Simulation summary

Crystal & Case & Theory & Remark & E$_{bind}$ for $\mathrm{W_{Hf}}^{2+}$ + $\mathrm{V_{Hf}}^{0}$ → ($\mathrm{W_{Hf}}$–$\mathrm{V_{Hf}}$)$^{2+}$ (> 0 is attractive) [eV] \\
\hline
monoclinic hafnium dioxide & W atom occupying a Hf lattice site adjacent to a Hf vacancy & HSE06 & W_Hf–v_Hf(+2) can rearrange into a lower defect; the host may rearrange around W_Hf–v_Hf(+2); a lower state of W_Hf–v_Hf(+2) may be missing; W_Hf–v_Hf can rearrange into a lower defect; the host may rearrange around v_Hf(0) & -0.16 \\